{"compound": "protonolysis reaction PtF6 + CH3C(O)OH → Pt(CH3C(O)O)F5 + HF in the gas phase", "method": "ωB97M-V//ωB97X-D3(BJ)", "Eckart tunneling factor at the highest transition state (100 °C)": 1, "Eckart tunneling factor at the highest transition state (200 °C)": 1, "Eckart tunneling factor at the highest transition state (300 °C)": 1, "Eckart tunneling factor at the highest transition state (400 °C)": 1}
{"compound": "gas-phase reaction Ir(cod)Cp + HCOOH → Ir(HCOO)(cod) + CpH", "system": "cod: 1,5-cyclooctadiene", "method": "ωB97M-V//ωB97X-D3(BJ)", "Eckart tunneling factor at the highest transition state (100 °C)": 3.9, "Eckart tunneling factor at the highest transition state (200 °C)": 2.4, "Eckart tunneling factor at the highest transition state (300 °C)": 1.8, "Eckart tunneling factor at the highest transition state (400 °C)": 1.6}
{"compound": "gas-phase reaction Nb(CH3)3Cl2 + N2H4 → Nb(NH2NH)(CH3)2Cl2 + CH4", "method": "ωB97M-V//ωB97X-D3(BJ)", "Eckart tunneling factor at the highest transition state (100 °C)": 3.3, "Eckart tunneling factor at the highest transition state (200 °C)": 2.1, "Eckart tunneling factor at the highest transition state (300 °C)": 1.7, "Eckart tunneling factor at the highest transition state (400 °C)": 1.5}
{"compound": "gas-phase oxygen transfer Cu(hfac) + N2O → CuO(hfac) + N2", "system": "hfac: hexafluoroacetylacetonate", "method": "ωB97M-V//ωB97X-D3(BJ)", "remark": "spin-contaminated", "Eckart tunneling factor at the highest transition state (100 °C, singlet path)": 1.3, "Eckart tunneling factor at the highest transition state (200 °C, singlet path)": 1.2, "Eckart tunneling factor at the highest transition state (300 °C, singlet path)": 1.1, "Eckart tunneling factor at the highest transition state (400 °C, singlet path)": 1.1}
{"compound": "gas-phase reaction HfCpCl3 + Si(OH)(OSiH3)3 → Hf(OH)Cl3 + Si(OSiH3)3(cyclo[CHCHCHCHCH])", "system": "second reactant: a molecular model of a lone silanol; surface modeled: silica", "method": "ωB97M-V//ωB97X-D3(BJ)", "remark": "another of the model's groups binds in the highest saddle, which may lie too low", "Eckart tunneling factor at the highest transition state (100 °C)": 1, "Eckart tunneling factor at the highest transition state (200 °C)": 1, "Eckart tunneling factor at the highest transition state (300 °C)": 1, "Eckart tunneling factor at the highest transition state (400 °C)": 1}
{"compound": "Sn(CH2)(CH3)3 + CH4 abstraction channel of the gas-phase Sn(CH3)4 + CH3 reaction", "method": "ωB97M-V//ωB97X-D3(BJ)", "Eckart tunneling factor at the highest transition state (100 °C)": 14, "Eckart tunneling factor at the highest transition state (200 °C)": 4.6, "Eckart tunneling factor at the highest transition state (300 °C)": 2.7, "Eckart tunneling factor at the highest transition state (400 °C)": 2}
{"compound": "gas-phase reaction ReF6 + CH3OH → Re(CH3O)F5 + HF", "method": "ωB97M-V//ωB97X-D3(BJ)", "Eckart tunneling factor at the highest transition state (100 °C)": 1.1, "Eckart tunneling factor at the highest transition state (200 °C)": 1.1, "Eckart tunneling factor at the highest transition state (300 °C)": 1, "Eckart tunneling factor at the highest transition state (400 °C)": 1}
{"compound": "bimolecular gas-phase insertion step SiHCl + RhCl3 → Rh(SiHCl2)Cl2", "method": "ωB97M-V//ωB97X-D3(BJ)", "Eckart tunneling factor at the highest transition state (100 °C)": 1, "Eckart tunneling factor at the highest transition state (200 °C)": 1, "Eckart tunneling factor at the highest transition state (300 °C)": 1, "Eckart tunneling factor at the highest transition state (400 °C)": 1}
{"compound": "gas-phase addition Mo((CH3)3CN)2Cl2 + BCl3 → Mo(BCl2NC(CH3)3)((CH3)3CN)Cl3", "method": "ωB97M-V//ωB97X-D3(BJ)", "Eckart tunneling factor at the highest transition state (100 °C)": 1, "Eckart tunneling factor at the highest transition state (200 °C)": 1, "Eckart tunneling factor at the highest transition state (300 °C)": 1, "Eckart tunneling factor at the highest transition state (400 °C)": 1}
{"compound": "gas-phase abstraction Ru(MeCp)2 + CH3 → Ru(cyclo[C(CH2)CHCHCHCH])(MeCp) + CH4", "method": "ωB97M-V//ωB97X-D3(BJ)", "Eckart tunneling factor at the highest transition state (100 °C)": 9.5, "Eckart tunneling factor at the highest transition state (200 °C)": 3.7, "Eckart tunneling factor at the highest transition state (300 °C)": 2.4, "Eckart tunneling factor at the highest transition state (400 °C)": 1.9}
{"compound": "gas-phase protolysis NiCp2 + CH3SH → Ni(CH3S)Cp + CpH", "method": "ωB97M-V//ωB97X-D3(BJ)", "Eckart tunneling factor at the highest transition state (100 °C)": 1.6, "Eckart tunneling factor at the highest transition state (200 °C)": 1.3, "Eckart tunneling factor at the highest transition state (300 °C)": 1.2, "Eckart tunneling factor at the highest transition state (400 °C)": 1.2}
{"compound": "the gas-phase protolysis AlH(CH3)2 + CH3CH(CH3)OH → Al(CH3CH(CH3)O)(CH3)2 + H2", "method": "ωB97M-V//ωB97X-D3(BJ)", "Eckart tunneling factor at the highest transition state (100 °C)": 1, "Eckart tunneling factor at the highest transition state (200 °C)": 1, "Eckart tunneling factor at the highest transition state (300 °C)": 1, "Eckart tunneling factor at the highest transition state (400 °C)": 1}
{"compound": "vapor-phase oxidative addition (OA) step RhH(PF3)3 + SiH2Cl2 → RhH(SiH2Cl)Cl(PF3)3", "method": "ωB97M-V//ωB97X-D3(BJ)", "Eckart tunneling factor at the highest transition state (100 °C)": 1, "Eckart tunneling factor at the highest transition state (200 °C)": 1, "Eckart tunneling factor at the highest transition state (300 °C)": 1, "Eckart tunneling factor at the highest transition state (400 °C)": 1}
{"compound": "gas-phase protolysis W((CH3)3CN)2(N(CH3)2)2 + HCOOH → W((CH3)3CN)2(N(CH3)2)(HCOO) + HN(CH3)2", "method": "ωB97M-V//ωB97X-D3(BJ)", "Eckart tunneling factor at the highest transition state (100 °C)": 1, "Eckart tunneling factor at the highest transition state (200 °C)": 1, "Eckart tunneling factor at the highest transition state (300 °C)": 1, "Eckart tunneling factor at the highest transition state (400 °C)": 1}
{"compound": "the gas-phase protolysis ReCl5 + HN(CH3)2 → Re(N(CH3)2)Cl4 + HCl", "method": "ωB97M-V//ωB97X-D3(BJ)", "Eckart tunneling factor at the highest transition state (100 °C)": 1.7, "Eckart tunneling factor at the highest transition state (200 °C)": 1.4, "Eckart tunneling factor at the highest transition state (300 °C)": 1.3, "Eckart tunneling factor at the highest transition state (400 °C)": 1.2}
{"compound": "gas-phase reaction SnClI + HI → SnI2 + HCl", "method": "ωB97M-V//ωB97X-D3(BJ)", "Eckart tunneling factor at the highest transition state (100 °C)": 1, "Eckart tunneling factor at the highest transition state (200 °C)": 1, "Eckart tunneling factor at the highest transition state (300 °C)": 1, "Eckart tunneling factor at the highest transition state (400 °C)": 1}
{"compound": "the gas-phase ligand exchange SiH2ClCH2CH3 + Zn(C2H5)2 → SiH2(CH2CH3)2 + Zn(C2H5)Cl", "method": "ωB97M-V//ωB97X-D3(BJ)", "Eckart tunneling factor at the highest transition state (100 °C)": 1, "Eckart tunneling factor at the highest transition state (200 °C)": 1, "Eckart tunneling factor at the highest transition state (300 °C)": 1, "Eckart tunneling factor at the highest transition state (400 °C)": 1}
{"compound": "protonolysis reaction RhCl3 + (CH3)2NNH2 → Rh(CH3N(CH3)NH)Cl2 + HCl in the gas phase", "method": "ωB97M-V//ωB97X-D3(BJ)", "Eckart tunneling factor at the highest transition state (100 °C)": 1, "Eckart tunneling factor at the highest transition state (200 °C)": 1, "Eckart tunneling factor at the highest transition state (300 °C)": 1, "Eckart tunneling factor at the highest transition state (400 °C)": 1}
{"compound": "gas-phase oxidative addition TaHCp2 + Si2H6 → TaH(SiH3)2Cp2", "method": "ωB97M-V//ωB97X-D3(BJ)", "remark": "spin-contaminated", "Eckart tunneling factor at the highest transition state (100 °C, singlet path)": 1, "Eckart tunneling factor at the highest transition state (200 °C, singlet path)": 1, "Eckart tunneling factor at the highest transition state (300 °C, singlet path)": 1, "Eckart tunneling factor at the highest transition state (400 °C, singlet path)": 1}
{"compound": "gas-phase reaction AlH(CH3)2 + (CH3)2NNH2 → AlH(CH3N(CH3)NH)(CH3) + CH4", "method": "ωB97M-V//ωB97X-D3(BJ)", "Eckart tunneling factor at the highest transition state (100 °C)": 3.1, "Eckart tunneling factor at the highest transition state (200 °C)": 2.1, "Eckart tunneling factor at the highest transition state (300 °C)": 1.7, "Eckart tunneling factor at the highest transition state (400 °C)": 1.5}
{"compound": "gas-phase formation of GaH(C2H5)2 and GeH3CH2CH3 from Ga(C2H5)3 and GeH4 via ligand exchange", "method": "ωB97M-V//ωB97X-D3(BJ)", "Eckart tunneling factor at the highest transition state (100 °C)": 1.1, "Eckart tunneling factor at the highest transition state (200 °C)": 1.1, "Eckart tunneling factor at the highest transition state (300 °C)": 1, "Eckart tunneling factor at the highest transition state (400 °C)": 1}
{"compound": "protonolysis reaction Ti(CH3)Cl3 + CH3CH(CH3)OH → Ti(CH3CH(CH3)O)(CH3)Cl2 + HCl in the gas phase", "method": "ωB97M-V//ωB97X-D3(BJ)", "Eckart tunneling factor at the highest transition state (100 °C)": 1.3, "Eckart tunneling factor at the highest transition state (200 °C)": 1.2, "Eckart tunneling factor at the highest transition state (300 °C)": 1.1, "Eckart tunneling factor at the highest transition state (400 °C)": 1.1}
{"compound": "gas-phase formation of GaH3 and SiH3CH3 from GaH2(CH3) and SiH4 via ligand exchange", "method": "ωB97M-V//ωB97X-D3(BJ)", "Eckart tunneling factor at the highest transition state (100 °C)": 1.1, "Eckart tunneling factor at the highest transition state (200 °C)": 1.1, "Eckart tunneling factor at the highest transition state (300 °C)": 1.1, "Eckart tunneling factor at the highest transition state (400 °C)": 1}
{"compound": "the gas-phase ligand exchange Co(CH2CHCH2)(CO)3 + Al(C2H5)3 → Co(C2H5)(CO)3 + Al(CH2CHCH2)(C2H5)2", "method": "ωB97M-V//ωB97X-D3(BJ)", "Eckart tunneling factor at the highest transition state (100 °C)": 1, "Eckart tunneling factor at the highest transition state (200 °C)": 1, "Eckart tunneling factor at the highest transition state (300 °C)": 1, "Eckart tunneling factor at the highest transition state (400 °C)": 1}